First-principles data

Sc3Ag2Ga4 [C2/m] by r2SCAN => interband contribution to ε_2 at 0.5 eV 31, interband contribution to ε_2 at 0.75 eV 26, interband contribution to ε_2 at 1 eV 43, interband contribution to ε_2 at 1.25 eV 35, interband contribution to ε_2 at 1.5 eV 26, interband contribution to ε_2 at 2 eV 16